Computed values

RuWO$_{5}$ [Pm, no. 6] / hybrid DFT (HSE06) / calculated band gap 0.00 eV
HfSSe [R3m] / DFT-PBEsol / calculated widest gap near the Fermi level 0.258 eV / calculated gap between filled and empty levels 0.258 eV
tetrataenite (NiFe) / DFT (LDA) (remark: doubtful: it includes the strain energy of another functional's geometry) / energy of formation -0.02 eV per atom
LaLuO$_{3}$ [P3m1, no. 156], (11$\bar{2}$0) facet, film thickness 5.6 Å / DFT-PBE / ionization potential 4.13 eV
Zn$_{2}$SnGeN$_{4}$ [Pc, no. 7], Ga-on-Ge substitution, sublattice concentration 1/4 / DFT-PBE / calculated widest gap near the Fermi level 0.746 eV / calculated gap between filled and empty levels 0.000 eV
LaNbO$_{4}$ [I4$_{1}$/a, no. 88], Sn-on-Nb substitution, sublattice concentration 1/4 / DFT-PBE / substitution energy 6.59 eV
epsilon-GaTe [P$\bar{6}$m2, no. 187], 2D sheet, 2 ML / PBEsol+D3 / cleavage energy 0.34 J/m²
HfTiBr$_{6}$Cl$_{2}$ [P2, no. 3] / PET-MAD-S 1.6+D3(BJ) (machine-learned potential) / shear modulus (Hill average) 6.07 GPa / Young's modulus (Hill average) 15.73 GPa / highest zone-centre vibration of the computed cell 348.1 cm⁻¹ / energy of mixing from HfTiCl8 and HfTiBr8 in the P2 structure -0.725 meV/atom